Simulation summary

[r2SCAN+rVV10] NbMo3Se6Te2 [P3m1], neutral Se vacancy (site 3 of 6), 36-atom cell: average outward displacement of the defect's nearest neighbors = 0.210 Å, greatest distance moved by any host atom = 0.334 Å
[r2SCAN] CCoN₂ [P6₃/mmc, No. 194], neutral N antisite on the C site, 32 atoms/cell: average outward displacement of the defect's nearest neighbors = -0.002 Å, greatest distance moved by any host atom = 0.086 Å
[r2SCAN] As₂CdSn [P4̄m2, No. 115], neutral As antisite on the Sn site, 32 atoms/cell: average outward displacement of the defect's nearest neighbors = -0.127 Å, greatest distance moved by any host atom = 0.127 Å
[r2SCAN] CsLi₂Sb [Pmmn, No. 59], neutral vacant Li site, 32 atoms/cell: average outward displacement of the defect's nearest neighbors = -0.048 Å, greatest distance moved by any host atom = 0.261 Å
[r2SCAN] Ba2CaPd3Bi4 [P-4m2], neutral Pd-on-Bi antisite (site 2 of 3), 30-atom cell: average outward displacement of the defect's nearest neighbors = -0.012 Å, greatest distance moved by any host atom = 0.150 Å
[r2SCAN] Ge₂Si₄Sn [Imm2, No. 44], neutral Si antisite on the Ge site (next to 2 Ge and 2 Sn), 28 atoms/cell: average outward displacement of the defect's nearest neighbors = -0.034 Å, greatest distance moved by any host atom = 0.035 Å
[r2SCAN] HgSe₆Sn₅ [C2/m, No. 12], neutral vacant Sn site (site 1 of 3), 36 atoms/cell: average outward displacement of the defect's nearest neighbors = 0.151 Å, greatest distance moved by any host atom = 0.382 Å
[PBEsol] Al₃VZr₂ [R3̄m, No. 166], neutral vacant Zr site, 24 atoms/cell: average outward displacement of the defect's nearest neighbors = 0.016 Å, greatest distance moved by any host atom = 0.142 Å